Simulation summary

| crystal | space group | system | method | remark | result |
|---|---|---|---|---|---|
| alpha-quartz silica | No. 154 | complex of an O vacancy and a C substitutional on Si, charge -1, spin 1/2, about C1 symmetry, nucleus: Si with 4 O at 1.60 to 1.64 Å, 2.78 Å from the atom with the most spin | DD-PBE0 on HSE06 geometries | - | net spin on the atom (in its Voronoi cell) 0.014 electrons |
| Ni₁₃Ga₉ | No. 12 | structure optimized with r2SCAN, axes chosen so that a > c > b | DFT-PBEsol | - | product ρλ of resistivity and mean free path (constant mean free path, from the conductivity's mean over directions) 16.3 ×10⁻¹⁶ Ω m² |
| inward hopping of O at the Rh (111) facet | - | 1.8 O atoms per nm², from the lowest-energy adsorption site to the lowest-energy subsurface site at depth ≤ 2.15 Å | rev-vdW-DF2 + harmonic transition-state theory | - | log10 of the rate constant in s⁻¹ (200 °C) -23.1; log10 of the rate constant in s⁻¹ (300 °C) -16.8; log10 of the rate constant in s⁻¹ (400 °C) -12.4 |
| Mg substituting for one Nb atom in the first layer of the Nb(110) surface | - | - | BEEF-vdW on rescaled rev-vdW-DF2 geometries | the same calculation in rev-vdW-DF2 missed its lab check on pure metals | substitution energy (Mg taken from solid Mg, Nb returned to solid Nb) -0.15 eV; segregation energy (from the like site 4.6 Å deep, negative if this site is favored) -0.96 eV |
| amorphous In-Ga-Zn oxide (In:Ga:Zn = 1:1:2) | - | O atom (bonded to 1 In and 2 Zn; 3.50 Å from the defect) at interstitial H (charge -1; as H on metal; nearest metals Zn at 1.7 Å, In at 2.0 Å, Zn at 2.5 Å, Ga at 3.1 Å and Zn at 3.1 Å) | DFT (r2SCAN) | such values missed their lab check; a learned potential made the glass; usually not the lowest form at this charge | quadrupole coupling C_Q of ¹⁷O 4.44 MHz; field-gradient asymmetry η 0.19 |
| dissociative ionization of gaseous BH(OH₂) by electron impact to give BH + H₂O⁺ + 2 e⁻ | - | - | ωB97M-V//ωB97X-D3(BJ) | not checked against measurements; a structure keeps a stray imaginary mode; the neutral has a lower form | thermochemical threshold energy at 0 K 12.82 eV |
| 180° ferroelectric domain wall parallel to (010) in the polar orthorhombic (Pca2_1) phase of HfO₂ | - | Pbca-like wall (tetragonal pattern reversed, polar layers in register), -1% biaxial strain across the polar axis | r²SCAN+rVV10 | not checked against measurements | wall energy -58.6 mJ/m²; barrier for the whole wall to move one step (with oxygen crossing the cation plane) 225.6 mJ/m²; change in polarization across the wall (with oxygen crossing the cation plane) 134.8 μC/cm²; expansion across the wall -3 pm |
| monoclinic (P21/c) ZrO2 with Sr on 3.12% of the cation sites and compensating vacancies on 1.56% of the O sites | - | clamped to the polar phase's (111) plane at +3% biaxial strain, in its own lowest orientation, one quasi-random Zr31SrO63 cell | DFT-PBEsol | not checked against measurements | energy relative to the polar Pca21 film -44.4 meV per formula unit |
| gaseous BMe(NEtMe) | - | name: (ethylmethylamido)(methyl)boron | ωB97X-D3(BJ) | - | Hirshfeld charge on the B atom 0.06 e; Hirshfeld charge on the methyl ligand -0.07 e; Hirshfeld charge on the ethylmethylamido ligand 0.01 e; Hirshfeld spin population on the B atom 0.75; Hirshfeld spin population on the methyl ligand 0.12; Hirshfeld spin population on the ethylmethylamido ligand 0.13 |
| Al₂O₃ (alumina) | No. 167 | corundum prototype, [21̄1̄0] tensile test, uniaxial stress state | DFT (r2SCAN) | on a k-mesh that may miss the band edges; past the first instability in r2SCAN | calculated band gap (at 15% tensile strain) 5.08 eV; calculated band gap (at 17.5% tensile strain) 4.76 eV; calculated band gap (at 20% tensile strain) 4.46 eV |
| clean copper (111) surface | - | reaction RuO4 → RuO3* + O* at a full inhibitor layer of acetylacetone (enol) (bound by Hacac → C5H7O2* + ½ H2; 2.7 per nm²), 1.48 nm² supercell | r²SCAN+rVV10 | the inhibitors move aside, over an unknown barrier | Bader charge of the reacting Ru atom at the transition state 1.52 e; Bader charge of the reacting O atom at the transition state -1.06 e |
| pair of neutral Ti atoms in vacuum | - | ΔE = E_pair − ΣE_atom, lowest electronic state identified | scalar-relativistic r²SCAN | not checked against measurements | interaction energy (0.2 Å apart) 9222.2 eV; interaction energy (0.25 Å apart) 5770.0 eV; interaction energy (0.3 Å apart) 3763.8 eV; interaction energy (0.35 Å apart) 2530.2 eV; interaction energy (0.4 Å apart) 1758.0 eV; interaction energy (0.45 Å apart) 1265.9 eV |
| a-InGaZnO₄ (low density, 5.53 g/cc) | - | O atom (neighbours Ga at 1.87 Å (which has 4 O), In at 2.15 Å (5 O), In at 2.19 Å (5 O); 2.86 Å from the defect) at an O vacancy (charge 0; the missing O was bonded to 3 In; nearest metals In at 1.8 Å, In at 2.3 Å, In at 2.3 Å, Ga at 3.6 Å and Zn at 3.6 Å), broadened by 1 eV, energy scale aligned to the experimental peak of ZnO | r²SCAN with a full core hole | such values missed their lab check; a learned potential made the glass | onset of the O K-edge absorption (where the cross-section reaches 0.25 Mb) 531.05 eV; centroid of the O K-edge absorption (over 528 to 548 eV) 538.28 eV; peak energy of the O K-edge absorption (1st of 3 peaks) 532.7 eV; peak energy of the O K-edge absorption (2nd of 3 peaks) 535.2 eV; peak energy of the O K-edge absorption (3rd of 3 peaks) 538.9 eV |
| diamond cubic silicon | No. 227 | substitutional vanadium impurity, charge state -1, 2 unpaired electrons | PBEsol (partly with r²SCAN force constants) + T-matrix | not checked against measurements; leaves out scattering by the defect's spin or reorientation; from a small supercell, whose images affect the defect strongly | resonant phonon-scattering frequency 2.5 THz |
| adsorbed layer of CO on Al-terminated Al₃Ti(110) | - | surface cell area 1.4 nm² | r²SCAN+rVV10//rev-vdW-DF2 | not checked against measurements; the surface itself rearranges | mean adsorption energy per adsorbate (negative if bound) (6.4 per nm²) -1.10 eV; mean adsorption energy per adsorbate (negative if bound) (8.6 per nm²) -1.05 eV |
| single Ta atom on freestanding pristine monolayer GaS | - | - | rev-vdW-DF2 on r²SCAN+rVV10 geometries | not checked against measurements; a lower state that displaces an atom of the sheet isn't counted | barrier to pass through the sheet from its deepest site 1.29 eV |